HSE06-D3(BJ) on r2SCAN+rVV10 geometries run on monolayer α-In2Se3 (tetrahedral side down) sliding over monolayer α-In2Se3 (tetrahedral side up) from the AcBbA BcCaB to the AcBbA CaAbC configuration, 1 GPa out-of-plane compression, bottom-to-top site notation, anions capitalized (remark: not checked against measurements; a layer's own planes slip at some shifts, so it may keep its form only by symmetry) finished: change in the electrostatic potential step (vacuum above minus below) = 0.1 mV, switchable 2D polarization (half the magnitude of the change in the vertical dipole per area) = 0.000 pC/m